Calculated properties

- the gas-phase silylation MoO2I2 + SiHCl3 → MoO2(SiCl3)I + HI: ωB97X-D3(BJ) length of the reacting Mo–I bond in the first reactant 2.57 Å, MBO(Mo–I) for the reacting bond in the first reactant 1.12, Hirshfeld charge of Mo in the first reactant 0.75 e, reacting H-Si bond distance in reactant 2 1.47 Å, Mayer bond order in reactant 2 of the H–Si bond involved in the reaction 0.94
- fluorine-passivated Si(100)-2×1 surface with a single F on every dimer atom, C atom (bonded to 3 H and N; C-N 1.45 Å; one of 4 alike) of intact adsorbed ZrCp(NMe2)3, coverage 0.85 × 10¹⁴ cm⁻²: r²SCAN ΔSCF on r²SCAN+rVV10 geometries (remark: its lab check passed, but had no case like this; at best metastable, as a reacted form is lower) C 1s binding energy (referenced to the vacuum level of the adsorbate-free surface, calibrated to one measured line) 291.46 eV
- Ni(CH2CHCH2)2 adsorbed on Si-terminated NiSi2(111) precovered with 7.8 Cl per nm², 1.15 nm² cell: RPBE//rev-vdW-DF2 (remark: a rough estimate, and no saddle; the path's top lies elsewhere) energy for the molecule to squeeze through the adlayer, with the gas-phase molecule as zero 3.58 eV
- added sulfur atom in amorphous Ti42Si8N50, mean value for the set of cells: r²SCAN on a learned potential's geometries (remark: a learned potential made the glass; too high, as those sites weren't relaxed in DFT) median site energy of the other sites relative to the most stable site 4.25 eV